First-principles data

Q: What does r2SCAN give for orthorhombic GeSi2 (space group Imma, #74)?
A: The E_compound − E_competing phases is 7 meV per atom.

Q: What does r2SCAN give for tetragonal NiPd5 (space group P4/mmm, #123)?
A: The maximum local moment m_max is 1.12 μ_B, the magnetization is 0.37 T, the absolute spin polarisation at the Fermi level is 66 % and the energetic preference for ferromagnetism over the lowest-lying alternative ordering is 12 meV per magnetic atom.

Task: estimate the RPBE result for the (111) surface of La2Pd6Cu (space group Fm-3m).
Answer: DFT-RPBE adsorption energy E_ads of O 0.13 eV, RPBE Ead(CO) -1.38 eV and E_ads(O) − E_ads(CO) (RPBE) 1.51 eV

Q: What does HSE06, on the structure from r²SCAN, of the electrons alone, at long wavelengths give for orthorhombic CrGaO5Si (space group Pnma, #62)?
A: The index of refraction is 1.822 and the birefringence is 0.086.

Q: What does r²SCAN+rVV10 give for ScTe4 (space group P4/mcc)?
A: The K0 is 30 GPa.

Task: estimate the r²SCAN+rVV10 result for triclinic As18H16S22 (space group P-1, #2).
Answer: ρ 2.90 g/cm3, E_compound − E_competing phases 29 meV per atom and E_coh 2.99 eV atom⁻¹

Q: What does r²SCAN+rVV10 give for tetragonal Ba2GdIO3 (space group P4/nmm, #129)?
A: The maximum local moment m_max is 6.79 μ_B, the magnetization is 0.00 T and the energetic preference for ferromagnetism over the lowest-lying alternative ordering is -1 meV per magnetic atom.

Task: estimate the r²SCAN+U result for Th2S3-type Ti2O3 (space group Pnma).
Answer: ΔHf -3.1 eV atom⁻¹
Experimentally, Ti2O3 (trigonal, R-3c) has a formation enthalpy of -1521 kJ/mol (298 K).

Q: What does HSE06 give for tetragonal Cs8F10K4SiTe3 (space group I4/mmm, #139)?
A: The calculated Eg (direct) is 2.89 eV, the calculated Eg^SOC is 2.70 eV, the ρ is 3.95 g/cm3 and the E_compound − E_competing phases is 47 meV per atom.

Task: estimate the r²SCAN+rVV10 result for CsTbHgSe3 (space group Cmcm).
Answer: K0 28 GPa

Task: estimate the r²SCAN+rVV10 result for tetragonal Na4S4Sn (space group P-421c, #114).
Answer: K0 29 GPa

Q: What does r2SCAN give for TiGeO4 (space group I-4m2)?
A: The V/N is 11 Å³/atom.

Task: estimate the r2SCAN result for monoclinic AgInLiO4Sc (space group P21/m, #11).
Answer: ion-clamped dielectric constant (r²SCAN) 4.58

Task: estimate the r²SCAN+U result for monoclinic Ca2F2MgO22Si8V4 (space group C2/m, #12).
Answer: K0 82 GPa

Q: What does r²SCAN+rVV10 give for the (41-50) rhombohedral Bi4Pb3Pd3 surface (space group R-3, #148)?
A: The E_surf is 0.7 J m-2.

Q: What does r2SCAN give for monoclinic Ca3N2 (space group C2/m, #12)?
A: The V/N is 19 Å³/atom.

Task: estimate the r²SCAN+rVV10 result for the (110) tetragonal CuMg2N2 surface (space group I4/mmm, #139).
Answer: E_surf 1.1 J m-2

Task: estimate the r²SCAN+U+rVV10 result for triclinic Cu9O10 (space group P-1, #2).
Answer: ΔHf -0.7 eV atom⁻¹

Task: estimate the r2SCAN result for ZnBeSnSiN4 (space group I-4).
Answer: V/N 11 Å³/atom

Q: What does r2SCAN give for orthorhombic Mo3O12Rh2 (space group Pbcn, #60)?
A: The total magnetic moment per atom is 0.0 Bohr magnetons per atom.

Task: estimate the r²SCAN+rVV10 result for tetragonal In2MgTe4 (space group I-4, #82).
Answer: total magnetic moment per atom 0.0 Bohr magnetons per atom

Task: estimate the HSE06 result for monoclinic Li2MgNb4O8 (space group P2/m, #10).
Answer: calculated band-gap energy 2.3 eV

Task: estimate the the study of adsorption in HSE06+D4 (starting from r²SCAN's structures) result for the (01-12) trigonal AgGa2NaO4 surface (space group P-3m1, #164) (remark: at this coverage).
Answer: H adsorption energy (HSE06+D4) 0.49 eV

Task: estimate the r2SCAN result for orthorhombic K2MgTe2 (space group Ibam, #72).
Answer: ρ 3.14 g/cm3, E_compound − E_competing phases -24 meV per atom and E_coh 2.84 eV atom⁻¹